Simulation summary

1. intermetallic Ni₃Al₄ [P4/mmm, no. 123]: GGA-PBEsol resistivity at 300 K of a square wire 8 nm wide 16.2 μΩ cm
2. potassium tungsten selenide (KWSe₂) [P-1, no. 2]: r²SCAN density 7.06 g/cm³, energy above competing phases 193 meV/atom, cohesive energy 4.13 eV/atom
3. palladium cadmium selenide (Pd₃Cd₂Se₂) [R-3m, no. 166]: r²SCAN+rVV10 density 8.63 g/cm³, energy above competing phases 45 meV/atom, cohesive energy 3.50 eV/atom, states at Fermi level 0.34 per eV per atom
4. sodium thallium telluride (NaTl₃Te₄) [I422, no. 97]: r²SCAN+rVV10 net moment 0.0 μB/atom
5. Ti6Cu8Be15 [Fm-3m]: r²SCAN, from the optical spectrum plasma energy of the free electrons 3.09 eV
6. thorium rhodium iridium silicide (Th₂RhIrSi₂) [P-6m2, no. 187]: r²SCAN density 10.86 g/cm³, energy above competing phases 37 meV/atom, cohesive energy 6.68 eV/atom, states at Fermi level 0.95 per eV per atom
7. Rb7Au5O2 [Immm]: the Wannier-Mott model (on r²SCAN's masses and permittivity) radius of the exciton by the Wannier-Mott model 6.2 Å, binding energy of the exciton by the Wannier-Mott model 0.272 eV
8. Th₂AsON [P3m1, no. 156]: r²SCAN+rVV10 energy of formation -2.6 eV/atom
9. intermetallic LiMg [Fd-3m, no. 227]: r²SCAN volume 21 Å³/atom
10. ScVC2 [P-6m2]: GGA-PBEsol phonon-limited resistivity at 300 K along the best direction 11.89 μΩ cm, ratio of the highest to the lowest resistivity by direction 2.04, phonon-limited resistivity at 77 K by Ziman's formula 0.51 μΩ cm, rise of the phonon-limited resistivity with temperature at 300 K 0.53 % per K, Drude lifetime of the electrons at 300 K 18.0 fs, plasma energy in PBEsol 4.36 eV
11. Zr₂MoO₆F₂ [Cmm2, no. 35]: r²SCAN+rVV10 density 4.76 g/cm³, energy above competing phases 40 meV/atom, cohesive energy 6.56 eV/atom
12. sodium hexafluorophosphate [P1, no. 1]: r²SCAN+rVV10 calculated least direct gap 8.39 eV
13. barium yttrium telluride (BaYTe₂) [P6₃/mmc, no. 194]: r²SCAN net moment 0.0 μB/atom
14. beryllium tin fluoride (BeSnF₄) [C2, no. 5]: r²SCAN volume 15 Å³/atom
15. Heusler Pd₂TiIn: r²SCAN energy of formation -0.6 eV/atom
16. intermetallic CaCuIn₂ [Cmcm, no. 63]: r²SCAN density 6.26 g/cm³, energy above competing phases 39 meV/atom, cohesive energy 3.10 eV/atom, states at Fermi level 0.28 per eV per atom
17. LiMnBi [P4/nmm]: r²SCAN+rVV10 net moment 0.0 μB/atom
18. cerium titanium oxide (CeTiO₄) [P4/nbm, no. 125]: r²SCAN+rVV10 density 5.82 g/cm³, energy above competing phases 58 meV/atom, cohesive energy 6.96 eV/atom
19. sodium stannite [P2₁2₁2₁, no. 19]: r²SCAN+rVV10 volume 16 Å³/atom
20. intermetallic Y₂Pt [Pnma, no. 62]: r²SCAN net moment 0.0 μB/atom
21. lithium lead terbium telluride (LiPbTb₃Te₃) [Pm-3m, no. 221]: r²SCAN energy of formation -1.4 eV/atom
22. simple cubic bismuth [Pm-3m, no. 221]: r²SCAN+rVV10 net moment 0.0 μB/atom
23. strontium calcium magnesium nitride (SrCa₂Mg₆N₆) [P-31m, no. 162]: r²SCAN with spin-orbit coupling spin splitting at the valence edge in r2SCAN 0.000 meV, Rashba coefficient of the valence edge in r2SCAN 0.00 eV Å, spin splitting at the conduction edge in r2SCAN 0.000 meV, Rashba coefficient of the conduction edge in r2SCAN 0.00 eV Å, valley splitting of the valence edge in r2SCAN 0.000 meV
24. BaCdBO₃ [R-3m, no. 166]: HSE06+D3 energy of formation -2.3 eV/atom